formula, symmetry, theory, electron–hole binding energy of the lowest direct excitonic state [eV], first bright exciton energy EX [eV], strong-absorption onset (α = 10 μm⁻¹) [eV], reflectivity at 589 nm [%], index of refraction n for 589 nm light
Ag1 Cs2 F6 Sb1, Fm-3m, HSE06+BSE, 1.796, 3.498, 3.309, 8.967, 1.855